DFT results

## H-passivated Si(111), reaction BH3(g) + H* → BH2* + H2(g) (exchange with a surface group; the two bonds swap partners) at a surface Si atom, in-plane supercell area 1.15 nm²
RPBE//r2SCAN+rVV10 results
remark: not checked against measurements
adsorption energy before reaction (negative if bound): -0.43 eV
reaction energy (from the separated reactants to the separated products): 0.15 eV

## hydrogen-covered Si(001)-(2×1) surface, apart from the reaction site, with one carbon atom directly underneath that site, reaction Ge2H6(g) → GeH3* + GeH3* (dissociative adsorption) at the two atoms of one dimer (bare Si and bare Si), in-plane supercell area 2.36 nm²
HSE06-D3(BJ)//r2SCAN+rVV10 with a ωB97M-V cluster correction results
remark: not checked against measurements
adsorption energy before reaction (negative if bound): -0.63 eV
reaction energy (from the separated reactants to the product): -2.82 eV

## α-cristobalite SiO2(101) with 4.9 single silanols per nm², reaction O-H* + Si(OEt)4 → O-Si(OEt)3* + EtOH (first ligand exchange), 1.63 nm² cell
RPBE//r2SCAN+rVV10 results
remark: not checked against measurements
adsorption energy before reaction (negative if bound): 0.02 eV
reaction energy (from the separated reactants to the separated products): -0.21 eV
reaction energy (from the separated reactants to the separated products, at the best site found): -0.12 eV
reaction energy (from the separated reactants to the adsorbed products, before desorption): -0.08 eV
desorption energy of the gaseous product: -0.13 eV

## hydroxylated m-HfO₂(-111) with 2.3 terminal and 2.3 bridging OH groups per nm², reaction O-H* + SiMe3(NMe2) → O-SiMe3* + HNMe2 (first ligand exchange), in-plane supercell area 1.31 nm²
RPBE//r2SCAN+rVV10 results
remark: not checked against measurements
adsorption energy before reaction (negative if bound): 0.63 eV

## Si0.5Ge0.5(100)-(2×1), with one H on each dimer atom, etch step (*Si)2Si(OH)2 + H2O(g) → (*Si)Si(OH)3 + *SiH (H2O breaking the Si-Si back bond; once the site has reacted with 1 H2O), at the Si that starts bonded to O at 1.64, O at 1.65, Si at 2.36 and Si at 2.36 Å, whose 2.36 Å bond breaks, 1.22 nm² cell
RPBE//r2SCAN+rVV10 results
remark: not checked against measurements; one random arrangement of the alloy
adsorption energy before reaction (negative if bound): -0.16 eV
reaction energy (from the separated reactants to the product): -0.38 eV

## H-terminated Ge(110) (one H per surface Ge atom), etch step (*Ge)(*GeH)2GeH + H2O(g) → (*Ge)(*GeH)GeH(OH) + *GeH2 (H2O breaking the Ge-Ge chain bond), A_cell = 1.36 nm²
RPBE//r2SCAN+rVV10 results
remark: not checked against measurements
adsorption energy before reaction (negative if bound): 0.04 eV
reaction energy (from the separated reactants to the product): 1.46 eV

## β-Si3N4(0001) with 6.0 NH2 and 6.0 NH per nm², etch step (*N)2SiF2 + HCOOH(g) → (*N)SiF2(OCHO) + *NH (HCOOH breaking the Si-N back bond; once the site has reacted with 1 HF; the site also has a dative bond to *NH2), 1.50 nm² cell
HSE06-D3(BJ)//r2SCAN+rVV10 with a ωB97M-V cluster correction results
remark: not checked against measurements
adsorption energy before reaction (negative if bound): -0.79 eV

## clean GaAs(001)-c(4×4)β, reaction Zn(C2H5)2(g) → ZnC2H5* + C2H5* (dissociative adsorption) at the two atoms of one dimer (bare As and bare As), the dimer is the middle one of its block, 1.28 nm² cell
r2SCAN+rVV10 results
remark: not checked against measurements
adsorption energy before reaction (negative if bound): -0.62 eV